Calculations on 53.6La2O3-28.2Ta2O5-9.1ZrO2-9.1TeO2 glass (mol%) with r²SCAN+rVV10 (remark: a learned potential made the glass; this method failed its lab check; its conductivities tend to be low) yield a thermal conductivity at 300 K from Allen-Feldman theory of 0.687 W/(m·K) and a thermal diffusivity D at T = 300 K of 0.316 mm²/s.